Magnesium substituting for antimony in antimony selenide iodide (SbSeI) (space group Pnma) (12.5% Mg substitution) was studied in optB88-vdW, where its calculated largest gap near EF equals 1.395 eV and its calculated E_gap (HOMO-LUMO) equals 0.000 eV. When undoped SbSeI (Pnma) is measured, the band gap is 1.66 eV (indirect).
Antimony substituting for silicon in SiGe (space group P-3m1) (1 out of 18) was studied in DFT (PBE), where its calculated E_gap (HOMO-LUMO) equals 0.000 eV.
Within DFT-LDA, a 2D sheet of vanadium oxymonochloride (VOCl) (space group Pmmn) (2 monolayers) is found to have a work function of 5.25 eV.
Within HSE06@PBE, the (010) surface of Si2N2O (space group Cmc21) (8.2 Å film) is found to have an ionization potential (IP) of 7.44 eV.
CoAgAl (space group P3m1) was studied in DFT (PBEsol), where its cell length a equals 2.764 Å and its unit-cell parameter c equals 6.275 Å.
WIrO4 (space group Cmmm) was studied in PET-MAD-S 1.6 (machine-learned potential), where its Hill shear modulus equals 94.19 GPa and its E_VRH equals 251.9 GPa.
Within r2SCAN meta-GGA, Sb substituting for Pb in La5Pb3 (space group P63/mcm) (1 in 12) is found to have a cell length a of 9.594 Å, a unit-cell parameter c of 7.085 Å, an average distance from the dopant site to its 11 nearest neighbors of 3.603 Å and a volumetric strain based on volume per atom of -0.621 %.
Within r2SCAN meta-GGA, hafnium substituting for titanium in TiNb2N3 (space group P2_1/m) (1 out of 4) is found to have a mean density of states in a window of roughly ±0.4 eV centred on EF of 0.363 states/eV per atom.
a (001)-oriented scheelite strontium tungsten oxide surface (space group I4_1/a) (thickness t = 8.9 Å) was studied in DFT (PBEsol), where its surface energy per unit area equals 0.47 J/m2.
a (11-20)-oriented VSiC2 surface (space group P3m1) (thickness t = 7.8 Å) was studied in r2SCAN meta-GGA (remark: doubtful: the gap is so narrow that the bands may be crossed or inverted), where its calculated min. direct gap equals 0.098 eV.
Within WC, the (010) surface of GST225 (Ge2Sb2Te5) (space group Cm) (thickness t = 6.0 Å) is found to have an ionization potential (IP) of 4.55 eV.
Within DFT (PBE), In2GaAlN4 (space group I-4) is found to have a cell length a of 4.782 Å and a unit-cell parameter c of 9.370 Å.